Task: estimate the HSE06-D3(BJ)//r2SCAN+rVV10 result for tetrakis(dimethylamido)hafnium adsorbed on a full inhibitor layer of bis(dimethylamino)dimethylsilane (bound by SiMe2(NMe2)2 + H* → SiC4H12N* + C2H7N; 2.0 per nm²) on a-TiO₂ (4.1 OH/nm²) (cell footprint 1.46 nm²) (remark: not checked against measurements; one patch of a glass that a learned potential made).
Answer: adsorption energy for molecular (undissociated) adsorption, negative if favourable -1.01 eV

Task: estimate the rev-vdW-DF2//r2SCAN+rVV10 result for MoO2Cl2 adsorbed on a full inhibitor layer of trichloro(propyl)silane (bound by Si(nPr)Cl3 + H* → SiC3H7Cl2* + HCl; 2.7 per nm²) on a-Al₂O₃ (7.2 OH/nm²) (cell footprint 1.11 nm²) (remark: not checked against measurements; one patch of a glass that a learned potential made; the slab has a lower form).
Answer: adsorption energy for molecular (undissociated) adsorption, negative if favourable -0.62 eV

Q: What does rev-vdW-DF2//r2SCAN+rVV10 give for MoO2Br2 adsorbed on a full inhibitor layer of acetic acid (bound by AcOH → C2H3O* + O* + ½ H2; 3.9 per nm²), less one molecule per cell, on bare (110) face of molybdenum (cell footprint 1.54 nm²) (remark: not checked against measurements)?
A: The adsorption energy for molecular (undissociated) adsorption, negative if favourable is -2.64 eV.

Task: estimate the ωB97M-V//r2SCAN+rVV10 result for PH3 adsorbed on a-HfO₂ (6.7 OH/nm²) (cell footprint 1.19 nm²) (remark: not checked against measurements; one patch of a glass that a learned potential made).
Answer: adsorption energy for molecular (undissociated) adsorption, negative if favourable -0.61 eV

Task: estimate the ωB97M-V//r2SCAN+rVV10 result for p-toluidine adsorbed on amorphous Si₃N₄ film surface with NH₂ and NH site densities of 4.3 and 4.3 nm⁻², respectively (cell footprint 1.16 nm²) (remark: not checked against measurements; one patch of a glass that a learned potential made; the slab has a lower form).
Answer: adsorption energy for molecular (undissociated) adsorption, negative if favourable -0.95 eV

Q: What does rev-vdW-DF2//r2SCAN+rVV10 give for MoO2Cl2 adsorbed on a full inhibitor layer of butyltrihydroxysilane (bound by Si(nBu)(OH)3 → SiC4H11O3* + ½ H2; 5.6 per nm²), less one molecule per cell, on bare TiN(100) (1.78 nm² cell) (remark: not checked against measurements; includes a rearrangement of the surface; it binds more strongly between the inhibitors)?
A: The adsorption energy for molecular (undissociated) adsorption, negative if favourable is -0.77 eV.

Q: What does optB88-vdW//r2SCAN+rVV10 give for RuO4 adsorbed on bare C54-TiSi2(001) (1.57 nm² cell) (remark: not checked against measurements; includes a rearrangement of the surface; the adsorbed molecule has a nearly broken bond; the slab has a lower form)?
A: The adsorption energy for molecular (undissociated) adsorption, negative if favourable is -6.94 eV.

Task: estimate the optB88-vdW//r2SCAN+rVV10 result for MoCl5 adsorbed on a full inhibitor layer of butanethiol (bound by BuSH + OH* → C4H9S* + H2O; 5.7 per nm²), less one molecule per cell, on wurtzite CoO(0001) with 5.7 bridging OH per nm² (a model of cobalt's native oxide) (1.40 nm² cell) (remark: not checked against measurements; it binds more strongly between the inhibitors; its electronic state is in doubt; the adsorbed precursor has a lower state, perhaps behind a barrier; the adsorbed precursor is ionized, so this holds only at about one per cell; this method nearly closes the oxide's gap).
Answer: adsorption energy for molecular (undissociated) adsorption, negative if favourable -1.22 eV